Computed values

Q: What does r2SCAN+rVV10 give for orthorhombic Re2O5(SO4)2 [Pbcm]?
A: The magnetization M is 0.0 μB/atom.

Task: estimate the GGA-PBEsol result for tetragonal YAlSn2 [P4/mmm].
Answer: V/N 23 Å^3/atom

Q: What does r2SCAN+rVV10 give for trigonal Rb2C6H [P-3m1]?
A: The ρ is 2.86 g cm⁻³, the signed distance to the hull of all other phases (positive above) is 4 meV atom⁻¹, the cohesive energy is 5.68 eV/atom and the density of states at the Fermi energy is 0.21 per eV per atom.

Q: What does r2SCAN+rVV10 give for cubic LaTh3 [Pm-3m]?
A: The magnetization M is 0.0 μB/atom.